crystal & case & functional & remark & stable charge state at the VBM of amorphous Al$_2$O$_3$ [e] & q at E$_F$ = E$_{CBM}$ of amorphous Al$_2$O$_3$ [e] \\
\hline
missing O atom near the interface of amorphous Al$_2$O$_3$ with amorphous SiO$_2$ & depth in a-Al$_2$O$_3$ = 5.2 Å, relative to interface 1 & r2SCAN & one site in one model; shallow levels aren't counted; a nearby site is lower; a lower state of another sort isn't counted; includes a wider rearrangement of the stack; a lower structure may be missing & 2 & -2 \\